CoSi2(111) surface reaction SiH3Cl* → SiH3* + Cl* (Si-terminated slab, 16.1 at./nm² of preadsorbed Si), supercell area of 1.12 nm²; RPBE//rev-vdW-DF2 (remark: the reactant is unbound in this method, so this means little); ETS − EIS, with the adsorbed reactant as initial state: 1.00 eV
WF6 adsorbed on the clean C54 TiSi2(001) surface, coverage 0.64 per nm², reacted: split into WF4 (on Si and Ti), F (on Si and Ti) and F (on Ti), 2 W-F bonds opened; r2SCAN+rVV10 (remark: not checked against measurements; the thin slab distorts; the surface is metastable, as it has a lower form; other products may be lower); E_ads for reactive adsorption from the gas phase (negative if exothermic): -5.18 eV
an 8-layer stack of WSe2 in AbA BcB CaC AbA BcB CaC AbA BcB stacking, sites lettered from the bottom, anions in capitals; r2SCAN+rVV10 (remark: not checked against measurements); site-averaged electrostatic potential difference φ_2 − φ_1 (layers indexed bottom to top): -40.0 mV; areal density of electrons transferred upward from layer 1 to layer 2: 1.33 ×10¹² cm⁻²; site-averaged electrostatic potential difference φ_3 − φ_2 (layers indexed bottom to top): -48.4 mV; areal density of electrons transferred upward from layer 2 to layer 3: 1.44 ×10¹² cm⁻²; site-averaged electrostatic potential difference φ_4 − φ_3 (layers indexed bottom to top): -49.0 mV; areal density of electrons transferred upward from layer 3 to layer 4: 1.45 ×10¹² cm⁻²
gas-phase electron-impact dissociative ionization e + SiFClBrI → SiFClBr⁺ + I + 2e; B2GP-PLYP-D3(BJ)//ωB97X-D3(BJ) (remark: not checked against measurements); 0 K thermochemical threshold energy: 11.13 eV
dissociation of MoO(N(CH3)2)* into Mo(N(CH3)2)* and O* on the Mo(110) surface; harmonic transition-state theory on r2SCAN+rVV10//rev-vdW-DF2 (remark: the same calculation in rev-vdW-DF2 missed its lab check on barriers; no saddle, as the path falls straight to the products); log10 of the forward rate constant in s⁻¹ at 200 °C: 8.3; log10 of the forward rate constant in s⁻¹ at 300 °C: 9.0; log10 of the forward rate constant in s⁻¹ at 400 °C: 9.6; base-10 logarithm of the per-site reverse rate constant in s⁻¹ at 300 °C and unit coverages: 9.4
a-SiO2 (4.1 OH/nm²), reaction OctSH → C8H17S* + H* (by S-H scission, opening one of the surface's Si-O bonds; OctSH = 1-octanethiol), 2.90 nm² supercell, gas pressure 10 Pa; transition-state theory on optB88-vdW//r2SCAN+rVV10 (remark: r2SCAN+rVV10 missed its lab check on sticking probabilities; a lower path may exist; one patch of a glass that a learned potential made; the slab has a lower form; with estimated vibrations); activation energy for reaction out of the adsorbed state from the Arrhenius equation at 250 °C: 1.82 eV; common logarithm of the forward reaction rate coefficient (per second, from the adsorbed state) at 250 °C: -5.6; log10(k_−1/s⁻¹) for the reverse step at 250 °C: 2.9; log10 of the site-normalized forward reaction rate in s⁻¹ at 250 °C, treating the reaction as irreversible: -8.1
the reaction BF2* → BF* + F* on Rh(111); rev-vdW-DF2; transition-state F–B bond length for the bond being broken: 2.23 angstrom; modulus of the imaginary harmonic frequency of the transition structure on a rigid slab: 244 cm^-1; transition-state net Bader charge of the adsorbate: -0.27 e; zero-point energy correction to the forward activation energy: -0.06 eV
gas-phase reaction Al(EtCp) → Al(CH3) + cyclo[C(CH2)CHCHCHCH]; r2SCAN+rVV10//PBE0-D3(BJ) (remark: the same calculation in ωB97M-V missed its lab check on main-group barriers; the saddle lies below the separated products); Eyring activation enthalpy at 298 K (single step): 234.8 kJ/mol
homogeneous gas reaction in which Ru(C6H6) oxidatively adds H2 to afford RuH2(C6H6); CCSD(T)//ωB97X-D3(BJ) (ωB97X-V for some structures) (remark: the same calculation in ωB97M-V missed its lab check on transition metals' reaction enthalpies); 298 K reaction enthalpy: -141.7 kJ/mol
O vacancy near the interface of SiO2 on Si(001) under 1.5% biaxial tension, a-SiO2 side, 2.7 Å from interface 1, site with 2 Si nearest neighbors; HSE06 (remark: one site in one model; one charge is only metastable; this method missed its lab check; includes rebonding); ΔQ (+1/0): 13.0 amu^½ Å
3C-GaP, magnesium in an interstitial position, best-case growth conditions for incorporation, μ_Mg = -0.67 eV with the elemental standard state as zero; r2SCAN with HSE06 band edges (remark: a lower state may be missing; the defect may not keep this charge in a larger cell; not checked against measurements); ΔEf(q = -1) with the Fermi energy at the VBM: 6.31 eV; ΔEf(q = -2) with the Fermi energy at the VBM: 9.22 eV
amorphous In-Ga-Zn oxide (In:Ga:Zn = 10:1:1), O atom (bonded to 3 In and 1 Ga; 3.51 Å from the defect) at interstitial H (charge +1; as a hydroxyl; nearest metals In at 2.6 Å, In at 2.6 Å, In at 3.0 Å, In at 3.1 Å and In at 3.2 Å); r2SCAN (remark: not checked against measurements; a learned potential made the glass; includes a lasting rearrangement of the glass; without the cell's charged background, about 0.2 eV higher per unit of positive charge; with the core hole its sign may differ); O 1s binding energy shift in the initial-state approximation, relative to the O mean in the pristine film: 0.52 eV; initial-state oxygen 1s core-electron binding energy minus that of the same atom without the defect: 0.31 eV
interstitial H near the a-Al2O3/a-InGaZn4O7 interface, z = 0.8 Å into a-Al2O3 (z = 0 at interface 1), nearest bonded atoms 1 O at q = +1 and 1 Ga at q = -1; HSE06 (remark: one site in one model); net spin polarization N↑ − N↓ in charge state +1: 0.00 μB; minimum bond length at the H atom (H–O bond), charge state +1: 0.968 angstrom; IAO partial charge on H (charge state +1): 0.40 e
m-HfO2, substitutional gold impurity at the hafnium site, spin-polarized, total moment 1 μB at charge state 0 and 0 μB at charge state -1; r2SCAN (remark: one charge is never the lowest (negative U); the host also self-traps holes; such energies were too low in their lab check); vertical valence-band-to-defect transition energy, initial charge 0: 1.71 eV
4H-SiC, complex formed by the carbon self-interstitial and a substitutional magnesium impurity at the silicon site, 4H polytype, charge 0, C1 symmetry, atom: the defect's C, with 1 C, 2 Si and 1 Mg as neighbours; r2SCAN (remark: the structure may be metastable in r2SCAN); highest local vibrational mode (LVM) frequency with only this atom allowed to move: 1377 cm^-1; single-atom vibrational frequency along the axis of intermediate stiffness with all other atoms frozen: 661 cm^-1; Einstein-oscillator wavenumber ν̃_E for one atom vibrating along its axis of smallest force constant in an otherwise rigid lattice: 423 cm^-1
ordered Sc0.125Al0.875N (Cm), silicon in an interstitial position, chemically ordered alloy; r2SCAN with HSE06 band edges (remark: a lower state may be missing; the guest may have taken a host atom's site; an unsure finite-size correction); 0–0 transition energy for hole capture starting from charge state +2: 2.69 eV; relaxation energy for hole capture in charge state +2: 1.88 eV